Simulation summary

ωB97M-V//r²SCAN+rVV10 gives trisilylamine adsorbed on bare wurtzite ZnO(10-10) (coverage 0.75 per nm², reacted: split into Si3NH7 (on O) and 2 × H (on Zn), 2 Si-H bonds opened) (remark: not checked against measurements; other products may be lower) a reactive adsorption energy from the gas (negative if exothermic) of -3.68 eV.
r²SCAN+rVV10 predicts that H2O2 adsorbed on Si(111), with one Cl on each top Si atom (coverage 0.87 per nm², reacted: split into OH2 (unbound) and O (on Si), 1 O-O and 1 O-H bonds opened and 1 O-H bond formed) (remark: not checked against measurements; other products may be lower) has a reactive adsorption energy from the gas (negative if exothermic) of -4.42 eV.
r²SCAN+rVV10 predicts that WF6 adsorbed on GaAs(110) with one OH on each top Ga and one H on each top As (coverage 0.74 per nm², reacted: WOF6 (with O from the surface, on Ga)) (remark: not checked against measurements; the surface is metastable, as it has a lower form; other products may be lower) has a reactive adsorption energy from the gas (negative if exothermic) of -1.54 eV.
rev-vdW-DF2//r²SCAN+rVV10 gives adsorption structure of O3 on bare, non-hydroxylated m-ZrO2(001) (coverage 0.93 per nm², reacted: split into O2 (on Zr) and O (on O and Zr), 1 O-O bond opened) (remark: the surface is metastable, as it has a lower form; other products may be lower) a reactive adsorption energy from the gas (negative if exothermic) of -1.61 eV.
r²SCAN+rVV10 predicts that F2 adsorbed on amorphous HfO2 with 6.7 F per nm² (coverage 0.84 per nm², reacted: split into 2 × F (on Hf), 1 F-F bond opened) (remark: not checked against measurements; one small patch, and a learned potential made the glass; the surface is metastable, as it has a lower form; other products may be lower) has a reactive adsorption energy from the gas (negative if exothermic) of -4.02 eV.
rev-vdW-DF2//r²SCAN+rVV10 gives WCl5 on the clean bixbyite In2O3(111) surface (coverage 0.56 per nm², reacted: split into WCl4 (on In and O) and Cl (on In), 1 W-Cl bond opened) (remark: not checked against measurements; other products may be lower) a reactive adsorption energy from the gas (negative if exothermic) of -2.87 eV.